bare Co(0001), reaction C6H9* + H2O → hexyne + OH* at a full inhibitor layer of 3-hexyne (bound by hexyne → C6H9* + ½ H2; 3.4 per nm²), 1.47 nm² cell by optB88-vdW//r2SCAN+rVV10 (remark: r2SCAN+rVV10 missed its lab check on layers' densities and losses; a higher saddle may lie on the way) → activation barrier (from the adsorbed state) 1.01 eV, transition-state energy (relative to the separated reactants) 0.77 eV
pristine TiN(100), tricarbonyl(trimethylenemethane)ruthenium adsorbed on a full inhibitor layer of (dimethylamino)dimethyl(octyl)silane (bound by SiMe2(nOct)(NMe2) → SiC12H28N* + ½ H2; 1.1 per nm²), 1.78 nm² cell, gas at 10 Pa by transition-state theory on r2SCAN+rVV10 (remark: not checked against measurements; with estimated vibrations) → log10 of the equilibrium fractional coverage by the intact molecule, ignoring reactions (250 °C) -8.9